First-principles data

According to r2SCAN, a Ga atom (bonded to 4 O; 3.10 Å from the defect) at interstitial H (charge +1; as a hydroxyl; nearest metals Ga at 2.2 Å, In at 2.6 Å, In at 3.0 Å, Ga at 3.1 Å and In at 3.2 Å) in amorphous InGaO_x (In/Ga = 3/1) (remark: such values missed their lab check; a learned potential made the glass; the sign means little, as η is near 1) has a nuclear quadrupole coupling constant C_Q of ⁷¹Ga of 20.5 MHz and an asymmetry parameter η of the electric field gradient tensor of 0.96.
According to HSE06 on r2SCAN geometries, a Ga atom (bonded to 4 O; 2.93 Å from the defect) at an O vacancy holding two H (charge +2; as one H on metal and a hydroxyl; the missing O was bonded to 2 Ga and 1 Zn; nearest metals Ga at 1.9 Å, Ga at 2.2 Å, Zn at 2.6 Å, Ga at 3.0 Å and Ga at 3.6 Å) in amorphous phase of In-Ga-Zn-O with 1:4:1 cation stoichiometry (remark: such values missed their lab check; a learned potential made the glass) has a nuclear quadrupole coupling constant C_Q of ⁷¹Ga of 21.3 MHz.
At the LAK on r2SCAN geometries level, a Ga atom (bonded to 4 O; 2.70 Å from the defect) at interstitial H (charge -1; as a hydroxyl; nearest metals Zn at 2.5 Å, Ga at 2.7 Å, In at 2.7 Å, Zn at 2.7 Å and In at 2.9 Å) in amorphous phase of In-Ga-Zn-O with 3:1:1 cation stoichiometry (remark: such values missed their lab check; a learned potential made the glass; it may ionize in a larger cell; metals trap two of the electrons, and in HSE06 such forms are almost never as stable as charge +1; the sign means little, as η is near 1) shows a nuclear quadrupole coupling constant C_Q of ⁷¹Ga of -11.4 MHz.
According to HSE06 on r2SCAN geometries, a Ga atom (bonded to 4 O; 3.29 Å from the defect) at an O vacancy holding one H (charge -1; as H on metal; the missing O was bonded to 1 Ga and 2 Zn; nearest metals Zn at 1.6 Å, Ga at 1.7 Å, Zn at 2.1 Å, Zn at 3.2 Å and Ga at 3.3 Å) in amorphous phase of In-Ga-Zn-O with 1:1:2 cation stoichiometry (remark: such values missed their lab check; a learned potential made the glass; it may ionize in a larger cell; metals trap two of the electrons, and in HSE06 such forms are almost never as stable as charge +1) has a nuclear quadrupole coupling constant C_Q of ⁷¹Ga of -18.6 MHz.
At the LAK on r2SCAN geometries level, a Ga atom (bonded to 6 O; to 4 O without the defect; 2.60 Å from the defect) at interstitial H (charge -1; as a hydroxyl; nearest metals Zn at 2.3 Å, Zn at 2.4 Å, In at 2.6 Å, Ga at 2.6 Å and Ga at 2.7 Å) in amorphous phase of In-Ga-Zn-O with 2:3:1 cation stoichiometry (remark: such values missed their lab check; a learned potential made the glass; metals trap two of the electrons, and in HSE06 such forms are almost never as stable as charge +1; includes a lasting rearrangement of the glass) shows a nuclear quadrupole coupling constant C_Q of ⁷¹Ga of -9.0 MHz.
At the r2SCAN level, a Ga atom (bonded to 3 O; to 4 O without the defect; 1.53 Å from the defect) at an O vacancy holding one H (charge -1; as H on metal; the missing O was bonded to 1 In, 1 Ga and 2 Zn; nearest metals Ga at 1.5 Å, Zn at 1.9 Å, In at 2.0 Å, Zn at 2.7 Å and Zn at 2.8 Å) in amorphous phase of In-Ga-Zn-O with 5:1:6 cation stoichiometry (remark: such values missed their lab check; a learned potential made the glass; it may ionize in a larger cell; metals trap two of the electrons, and in HSE06 such forms are almost never as stable as charge +1) shows a nuclear quadrupole coupling constant C_Q of ⁷¹Ga of 15.2 MHz and an asymmetry parameter η of the electric field gradient tensor of 0.23.
At the HSE06 on r2SCAN geometries level, a Ga atom (bonded to 4 O; 3.61 Å from the defect) at an O vacancy (charge +2; the missing O was bonded to 2 Ga and 1 Zn; nearest metals Ga at 1.6 Å, Ga at 2.4 Å, Zn at 2.8 Å, Ga at 3.4 Å and Ga at 3.6 Å) in amorphous GaZnO_x (Ga/Zn = 5/1) (remark: such values missed their lab check; a learned potential made the glass) shows a nuclear quadrupole coupling constant C_Q of ⁷¹Ga of -11.6 MHz.
At the HSE06 on r2SCAN geometries level, a Ga atom (bonded to 4 O; 2.69 Å from the defect) at interstitial H (charge -1; as a hydroxyl; nearest metals Ga at 2.4 Å, Ga at 2.4 Å, Ga at 2.7 Å, Zn at 2.8 Å and Ga at 3.1 Å) in amorphous GaZnO_x (Ga/Zn = 2/1) (remark: such values missed their lab check; a learned potential made the glass; metals trap two of the electrons; includes a lasting rearrangement of the glass) shows a nuclear quadrupole coupling constant C_Q of ⁷¹Ga of 9.7 MHz.
According to r2SCAN, a Ga atom (bonded to 4 O; 3.15 Å from the defect) at interstitial H (charge -1; as a hydroxyl; nearest metals Zn at 2.4 Å, In at 2.5 Å, Zn at 2.6 Å, Zn at 3.0 Å and In at 3.0 Å) in amorphous In-Ga-Zn oxide (In:Ga:Zn = 2:1:2) (remark: such values missed their lab check; a learned potential made the glass; it may ionize in a larger cell; metals trap two of the electrons, and in HSE06 such forms are almost never as stable as charge +1; includes a lasting rearrangement of the glass) has a nuclear quadrupole coupling constant C_Q of ⁷¹Ga of -17.1 MHz and an asymmetry parameter η of the electric field gradient tensor of 0.85.
At the HSE06 on r2SCAN geometries level, a Ga atom (bonded to 4 O at 1.82 to 1.88 Å) (the lower in coupling of 2 such) in amorphous InGaO_x (In/Ga = 1/2) (undefected host, quenched structure no. 8) (remark: such values missed their lab check; a learned potential made the glass) shows a nuclear quadrupole coupling constant C_Q of ⁷¹Ga of 12.9 MHz.
At the r2SCAN level, a Ga atom (neighbours O at 1.82, 1.83 and 1.85 Å; H at 1.59 Å; nearest metal Zn at 2.86 Å; 1.59 Å from the defect) at an O vacancy with one H 2.5 Å away (charge -1; as H on metal; the missing O was bonded to 1 In and 2 Zn; the metals nearest to the vacant site are Zn at 1.2 Å, In at 1.9 Å, Zn at 2.8 Å, Ga at 3.1 Å and Ga at 3.4 Å) in a-InGaZnO4 at a low density of 5.24 g/cm³ (remark: such values missed their lab check; a learned potential made the glass; metals trap two of the electrons, and in HSE06 such forms are almost never as stable as charge +1) shows a nuclear quadrupole coupling constant C_Q of ⁷¹Ga of 5.0 MHz and an asymmetry parameter η of the electric field gradient tensor of 0.16.
At the LAK on r2SCAN geometries level, a Ga atom (with a share of the trapped electrons; neighbours O at 1.86, 1.90, 1.91 and 2.10 Å; nearest metal In at 2.74 Å; 1.76 Å from the defect) at an O vacancy (charge 0; the missing O was bonded to 1 In and 2 Ga; nearest metals Ga at 1.8 Å, In at 1.8 Å, Ga at 2.8 Å, Ga at 3.3 Å and Zn at 3.3 Å) in amorphous phase of In-Ga-Zn-O with 1:3:2 cation stoichiometry (remark: such values missed their lab check; a learned potential made the glass) shows a nuclear quadrupole coupling constant C_Q of ⁷¹Ga of 20.9 MHz and an asymmetry parameter η of the electric field gradient tensor of 0.85.
According to LAK on r2SCAN geometries, a Ga atom (bonded to 5 O; 3.98 Å from the defect) at interstitial H (charge -1; as H on metal; nearest metals Ga at 1.6 Å, Ga at 1.8 Å, Ga at 3.3 Å, Ga at 3.3 Å and Ga at 3.4 Å) in amorphous Ga2O3 (remark: such values missed their lab check; a learned potential made the glass; usually not the lowest form at this charge) has a nuclear quadrupole coupling constant C_Q of ⁷¹Ga of -23.1 MHz.
According to HSE06 on r2SCAN geometries, a Ga atom (bonded to 4 O; 3.70 Å from the defect) at interstitial H (charge -1; as H on metal; nearest metals Zn at 1.6 Å, Zn at 1.7 Å, Ga at 3.2 Å, Ga at 3.2 Å and Ga at 3.5 Å) in amorphous GaZnO_x (Ga/Zn = 1/1) (remark: such values missed their lab check; a learned potential made the glass; usually not the lowest form at this charge; includes a lasting rearrangement of the glass) has a nuclear quadrupole coupling constant C_Q of ⁷¹Ga of 5.9 MHz.
At the r2SCAN level, a Ga atom (bonded to 5 O at 1.88 to 2.06 Å) in amorphous InGaO_x (In/Ga = 2/1) (undefected host, quenched structure no. 8) (remark: such values missed their lab check; a learned potential made the glass) shows a nuclear quadrupole coupling constant C_Q of ⁷¹Ga of -17.5 MHz and an asymmetry parameter η of the electric field gradient tensor of 0.43.
According to LAK on r2SCAN geometries, a Ga atom (neighbours O at 1.82, 1.85 and 1.86 Å; H at 1.67 Å; nearest metal Zn at 2.94 Å; 1.67 Å from the defect) at an O vacancy holding one H (charge -1; as H on metal; the missing O was bonded to 1 Ga and 3 Zn; nearest metals Ga at 1.8 Å, Zn at 1.9 Å, Zn at 2.5 Å, Zn at 2.9 Å and Zn at 3.3 Å) in amorphous In-Ga-Zn oxide (In:Ga:Zn = 2:1:3) (remark: such values missed their lab check; a learned potential made the glass; it may ionize in a larger cell; metals trap two of the electrons, and in HSE06 such forms are almost never as stable as charge +1; the sign means little, as η is near 1) has a nuclear quadrupole coupling constant C_Q of ⁷¹Ga of -15.3 MHz and an asymmetry parameter η of the electric field gradient tensor of 0.93.